RPBE ΔSCF on r2SCAN+rVV10 geometries gives a surface Cu atom (bonded to 9 Cu, and to Ga of the adsorbate; level with the adsorbate-free surface's top heavy atom; one of 3 alike) beside reacted GaBr3 (split into BrGa (on Cu) and 2 × Br (on Cu)) on clean (111) surface of copper (surface coverage 1.14 nm⁻²) (remark: its lab check passed, but had no case like this; other products may be lower) a core-level Cu 2p3/2 binding energy (from the Fermi level, calibrated to one measured line) of 932.95 eV and a core-level Cu 2p3/2 binding-energy shift (relative to the substrate's own line) of 0.14 eV.